[r2SCAN molecular dynamics] SiO2, recoiling Si atom, α-quartz structure, bonded to 4 O, 180-atom cell at 0 K, kicked about 3° off the line of one of its bonds, away from that neighbour, 66° from pointing at a bonded neighbour, 68° from the c axis, on a line that passes 1.4 Å from the Si atom 4.7 Å ahead (remark: this method missed its lab check in oxides; from the kinematics of one head-on collision with a free atom): minimum Xe ion energy to give the threshold recoil (for any lasting damage) = 64.4 eV, minimum electron energy to give the threshold recoil (for any lasting damage) = 355 keV
[HSE06] diamond cubic elemental silicon (Fd3̄m), In-In pair (InSi–InSi), charge -1, spin 1/2, about D3d symmetry, nucleus: Si with 4 Si at 2.33 to 2.36 Å, 3.92 Å from the atom with the most spin, mean of 12 alike (remark: the isotropic part lacks core polarization): principal ²⁹Si hyperfine value (smallest in size) = 0.38 MHz, principal ²⁹Si hyperfine value (middle in size) = 0.43 MHz, principal ²⁹Si hyperfine value (largest in size) = 0.79 MHz
[ωB97M(2)//PBE0-D3(BJ)] gas-phase reaction WO2Me2 → WO2Me + Me: bond dissociation enthalpy at 298 K = 346.9 kJ/mol
[harmonic transition-state theory on optB88-vdW//rev-vdW-DF2] reaction Ir(hfac)* + H* → Ir* + Hhfac* on Ir(211), Hhfac: hexafluoroacetylacetone (enol), hfac: hexafluoroacetylacetonate (remark: the same calculation in rev-vdW-DF2 missed its lab check on barriers; the saddle is only one stage's, and another may be higher; DFT didn't follow the whole path): log10 of the forward rate constant in s⁻¹ (200 °C, per site at unit coverages) = -4.5, log10 of the forward rate constant in s⁻¹ (300 °C, per site at unit coverages) = -1.4, log10 of the forward rate constant in s⁻¹ (400 °C, per site at unit coverages) = 0.8, log10 of the backward rate constant in s⁻¹ (300 °C, per site at unit coverages) = 3.0
[RPBE//r2SCAN+rVV10] NiSi(010) (Pnma, b < a and b < c) with 10.6 I atoms per nm² adsorbed on the clean surface, surface unit cell of 1.13 nm² (remark: a rebuilt layer, which a real surface needn't reach; the starting surface has a lower form): work function = 4.68 eV, change in work function from the unmodified surface = 0.13 eV
[HSE06 on r2SCAN geometries] hexagonal cadmium(II) sulfide (P6₃mc), IDB*-type inversion domain boundary on the (101̄0) plane, repeat distance 29 Å (remark: not checked against measurements): theoretical band gap without the fault = 2.193 eV
[HSE06+D3(BJ)//r2SCAN+rVV10] Pd6 cluster adsorbed on the clean (1̄11) surface of monoclinic HfO₂, most stable structure located, not reacted with the substrate (remark: the same calculation in r2SCAN+rVV10 missed its lab check; rests on an intact structure that is metastable against reacting with the surface): binding energy per atom against isolated adatoms (positive if bound) = 0.56 eV, binding energy per atom against free atoms (positive if bound) = 2.48 eV, energy to split into adsorbed clusters of 4 and 2 atoms = 1.34 eV
[rev-vdW-DF2] further O atom added to Ru(101̄5) with an existing O coverage of 14.8 atoms nm⁻², 1.35 nm² surface supercell (remark: the layer rearranges into a higher form than its reference, and a lower one may exist; the search may have missed a lower arrangement of the layer): net Bader charge on the adsorbate = -0.66 e, work function change on adsorption = 0.02 eV, highest harmonic wavenumber of the adsorbate = 597 cm-1